Computed values

crystal	space group	theory	remark	net spin moment [Bohr magnetons per atom]
CaMgMn2O4	Pmmn, No. 59	r²SCAN	-	0.00
CuMg2Se6	Pnnm, No. 58	r2SCAN+rVV10	the magnetic order is undecided	0.05